Computed values

compound  symmetry  method  mean Fermi velocity [10⁵ m/s]
L11 NiCu  #166  GGA-PBE  3.414